Computed values

HSE06 hybrid DFT predicts that a-In-Sn-O (In:Sn = 9:1) containing an H_i defect (remark: a learned potential made the glass; not checked against measurements; some of its traps are shallow in r2SCAN, and may ionise in a larger cell) has a standard deviation among sites of the energy of the hydroxyl form with two neighbouring trapped electrons minus that of the hydride form in the -1 charge state of 0.69 eV.